Tl2PtBrCl5 (I4mm)
functional: r²SCAN+rVV10
valence-band hole effective mass within the ab plane: 1.4 m₀
c-axis hole effective mass: 3.6 m₀

CaNiSbO(PO4)2 (Pnma)
functional: r²SCAN+U
mh* along b: 0.50 m₀